Simulation summary

We ran CHGNet 0.3.0 (machine-learned potential) on WMoO6 [Amm2] (+1% biaxial strain in the (001) plane) (remark: without LO-TO splitting) and found that its top zone-centre optical mode is 844 cm^-1.